| Crystal | Space group | Functional | Average Hf vibrational frequency ωav [cm-1] | Average Sn vibrational frequency ωav [cm-1] |
|---|---|---|---|---|
| hexagonal Hf5Sn4 | P63/mcm | r2SCAN | 110 | 142 |